First-principles data

Compound	Space group	Case	Functional	Remark	Magnetic moment per atom [μB/atom]
MnO4	P2/m	spins ferromagnetic	r2SCAN+D3(BJ)	-	0.20
Fe3Cu4	R3	+1.5% biaxial strain in the (10-10) plane	HSE12	doubtful: the cells may be in different spin or electronic states, so their differences needn't come from the stated change	1.35
CuAl2O4	Fd-3m	+0.5% uniaxial strain along [001]	DFT-r2SCAN	-	0.14
HfFeNi6	P4/mmm	-	OFR2	-	0.61
TaFeNi2	P4/mmm	-	DFT-HSE06	-	0.22
Fe4CoSn2	R-3m	-	PBEsol+SOC	-	1.51
CoIrSi	P63/mmc	on the lattice of CoNiSi	optB88-vdW	-	0.00
MnPd5	Amm2	-	DFT-HSE06	-	0.07